DFT results

According to PBE0-D3(BJ), the gas-phase reaction Fe(dmamp)3 → Fe(dmamp)2 + dmamp (dmamp: 1-dimethylamino-2-methyl-2-propoxo) has a d_reactant(Fe-O), leaving ligand of 1.828 Å, a d_reactant(Fe-N), leaving ligand of 4.315 Å, a total Wiberg-Mayer bond order to the leaving ligand of 0.63, a relaxed bond stiffness (inverse compliance) of the bond being cleaved of 279 N/m, a QTAIM charge of the leaving ligand in the reactant of -0.63 e and an electronic bond dissociation energy without fragment relaxation of 346 kJ mol⁻¹.
At the PBE0-D3(BJ) level, the gas-phase reaction Fe(hfac)3 → Fe(hfac)2 + hfac (hfac: hexafluoroacetylacetonato) (remark: a ground state's spin is unsure) shows a d_reactant(Fe-O), leaving ligand of 2.014 Å, a total Wiberg-Mayer bond order to the leaving ligand of 0.61, a QTAIM charge of the leaving ligand in the reactant of -0.67 e and an electronic bond dissociation energy without fragment relaxation of 330 kJ mol⁻¹.